| Crystal | Symmetry | Case | Functional | Remark | Result |
|---|---|---|---|---|---|
| BaIrO4Sr | I4mm, No. 107 | sheared by +3% between the [100] and [001] axes | DFT-PBEsol | - | electronic density of states near the Fermi level (within about 0.2 eV) 0.530 states/eV per atom; strain energy 2.095 meV per atom; shear stress 1.556 GPa |
| PdPt3SiGe3 | Pm | +0.8% biaxial strain in the (010) plane | DFT-PBEsol | - | electronic density of states near the Fermi level (within about 0.2 eV) 0.251 states/eV per atom; strain energy 1.178 meV per atom; mean in-plane stress σ∥ (positive = tensile) 1.603 GPa |
| Ta3Nb2C5 | C2/m | - | rev-vdW-DF2 | - | electronic density of states near the Fermi level (within about 0.2 eV) 0.350 states/eV per atom |
| CaF2-type CoSi2 | - | - | DFT-PBEsol | - | electronic density of states near the Fermi level (within about 0.2 eV) 0.350 states/eV per atom; average vF 7.398 10⁵ m/s |
| MoNbS2Se2 | P-6m2, No. 187 | biaxially strained by +3% in the (0001) plane | GFN1-xTB (tight binding) | doubtful: it relaxed to a cell whose proportions differ from the given one's by over 8% | electronic density of states near the Fermi level (within about 0.2 eV) 0.871 states/eV per atom; strain energy 14.71 meV per atom; mean in-plane stress σ∥ (positive = tensile) 4.136 GPa |
| beta-AuCd | - | biaxially strained by +0.5% in the (110) plane | WC | - | electronic density of states near the Fermi level (within about 0.2 eV) 0.250 states/eV per atom; average vF 15.03 10⁵ m/s |
| V3SSe2Te3 | - | sheet, on the lattice of Pt3SSe2Te3 | rev-vdW-DF2 | doubtful | electronic density of states near the Fermi level (within about 0.2 eV) 1.038 states/eV per atom |
| LaAlGe | I41md | - | DFT-PBEsol | doubtful | electronic density of states near the Fermi level (within about 0.2 eV) 0.227 states/eV per atom |